Calculations on Cd2Mg6KRbP6 (space group Fmm2) with HSE yield a mean bond length at the Rb site for 20-fold coordination of 4.028 Å.